Simulation summary

CoPd3Ni3 [Imm2] by hybrid DFT (HSE06) (remark: doubtful: the cells may be in different spin or electronic states, so their differences needn't come from the stated change) -> density of states within about 0.4 eV of the Fermi level 0.349 states/eV per atom, spin polarisation near the Fermi level -41.47 %
HfTi5In6 [#71] by HSE12 -> density of states within about 0.4 eV of the Fermi level 0.449 states/eV per atom